trigonal Ag2Ga2Se3Te (P3m1) by RPBE+D3 -> electronic density of states near the Fermi level (within about 0.2 eV) 0.349 states/eV per atom
orthorhombic Ag3Zn3Ge2 (Pmm2), +2.4% biaxial strain in the (001) plane, other dimensions held by PBE+D3 -> electronic density of states near the Fermi level (within about 0.2 eV) 0.350 states/eV per atom
TaCrCN (P3m1), on the lattice of TaMoCN by PBEsol -> electronic density of states near the Fermi level (within about 0.2 eV) 0.506 states/eV per atom, Fermi-surface average of vF 2.295 10⁵ m/s
monoclinic Hf2ZrSe4Te2 (C2/m), +3.6% biaxial strain in the (100) plane by PBE+D3(BJ) (remark: doubtful) -> electronic density of states near the Fermi level (within about 0.2 eV) 0.111 states/eV per atom
tetragonal CaTi2Pb2 (P4/nmm) by PBE -> electronic density of states near the Fermi level (within about 0.2 eV) 1.663 states/eV per atom
fluorite-type cobalt disilicide (Fm-3m) by PBE -> electronic density of states near the Fermi level (within about 0.2 eV) 0.351 states/eV per atom, Fermi-surface average of vF 7.369 10⁵ m/s, polycrystalline shear modulus in the Voigt-Reuss-Hill approximation 66.19 GPa, aggregate Young's modulus Y (VRH) 176.8 GPa, elastic stiffness c11 237.9 GPa, elastic stiffness c12 149.6 GPa; vs expt.: Young's modulus = 160 GPa, C11 = 225 GPa (single crystal, 298 K, ultrasonic), C12 = 138 GPa (single crystal, 298 K, ultrasonic)
CoGeTe2 (C2/m) by PBE -> electronic density of states near the Fermi level (within about 0.2 eV) 0.663 states/eV per atom, Fermi-surface average of vF 5.704 10⁵ m/s
B1 indium mononitride by PBEsol -> electronic density of states near the Fermi level (within about 0.2 eV) 0.024 states/eV per atom, relative energy vs. the wurtzite polymorph 166.8 meV per atom
TiNbCSi (R3m) by PBE -> electronic density of states near the Fermi level (within about 0.2 eV) 0.616 states/eV per atom, Fermi-surface average of vF 4.063 10⁵ m/s
hexagonal Mg3Au (P63/mmc) by PBE -> electronic density of states near the Fermi level (within about 0.2 eV) 0.309 states/eV per atom
rhombohedral Rb2Ba3Sr3 (R3m), on the lattice of Cs2Ba3Sr3 by AM05 -> electronic density of states near the Fermi level (within about 0.2 eV) 1.120 states/eV per atom
monoclinic Pt2GeSi (P21/m), +3.38% shear strain between [010] and [001] by PBE -> electronic density of states near the Fermi level (within about 0.2 eV) 0.272 states/eV per atom, strain energy Es 4.213 meV per atom, τ 2.453 GPa
orthorhombic W2Nb3 (Fmmm) by LDA -> electronic density of states near the Fermi level (within about 0.2 eV) 0.805 states/eV per atom
ZrTaNb2N4 (P3m1), +2.4% biaxial strain in the (0001) plane, other dimensions held by LAK -> electronic density of states near the Fermi level (within about 0.2 eV) 0.266 states/eV per atom
MoN (P63/mmc), +1.6% biaxial strain in the (10-10) plane by PBEsol -> electronic density of states near the Fermi level (within about 0.2 eV) 0.420 states/eV per atom
monoclinic ZrTi2NiSi4 (Pm) by PBEsol (remark: doubtful: the average over energy may be far from the value at the Fermi level itself, and can even change the other way) -> electronic density of states near the Fermi level (within about 0.2 eV) 0.573 states/eV per atom